Calculations on P bound to the Si vacancy in molybdenum silicide MoSi$_2$ (I4/mmm, tetragonal) with PBEsol on rescaled r²SCAN geometries (remark: not checked against measurements) yield a common logarithm of the vacancy content per matrix atom that puts half of the P in P–vacancy complexes at 100 °C of -105.3, a common logarithm of the vacancy content per matrix atom that puts half of the P in P–vacancy complexes at 400 °C of -58.4 and a common logarithm of the vacancy content per matrix atom that puts half of the P in P–vacancy complexes at 800 °C of -36.6.

Calculations on P trapped at a vacancy in Ti (P63/mmc) with RPBE on rescaled r²SCAN geometries (remark: not checked against measurements) yield a common logarithm of the vacancy content per matrix atom that puts half of the P in P–vacancy complexes at 100 °C of -36.6, a common logarithm of the vacancy content per matrix atom that puts half of the P in P–vacancy complexes at 400 °C of -20.6 and a common logarithm of the vacancy content per matrix atom that puts half of the P in P–vacancy complexes at 800 °C of -13.2.